Calculations on Al on Zn's site next to a vacancy of Zn in wurtzite ZnO (P63mc) (charge -1, atom: O with 3 Zn at 1.88 to 1.89 Å, 2.2 Å from the defect) with PBEsol ΔSCF on r²SCAN geometries (remark: such values missed their lab check) yield an O 1s core-level shift (CLS) referenced to the ideal bulk crystal of -1.45 eV.

With PBEsol ΔSCF on r²SCAN geometries, we obtain for C on Al's site next to interstitial H in α-Al2O3 (R-3c) (charge +2, atom: O with 1 C at 1.29 Å and 2 Al at 1.98 to 1.99 Å, 1.3 Å from the defect) (remark: such values missed their lab check) an O 1s core-level shift (CLS) referenced to the ideal bulk crystal of 3.21 eV.